Simulation summary

At the DD-PBE0 on HSE06 geometries level, Ge on Zr's site next to Sr on Zr's site in monoclinic ZrO2 (P21/c) (charge -1, spin 1/2, about C1 symmetry, nucleus: Sr with 7 O at 2.29 to 2.57 Å, part of the defect, 4.45 Å from the atom with the most spin) (remark: this charge is never the stable one; the isotropic part lacks core polarization) shows a strontium-87 Fermi-contact hyperfine coupling of -7.80 MHz and a ⁸⁷Sr anisotropic hyperfine coupling b (A∥ = a + 2b) of -2.10 MHz.